Ca3CuGa3Ge2 [P-62m]
functional: r2SCAN
atomic volume: 20.1 Å3/atom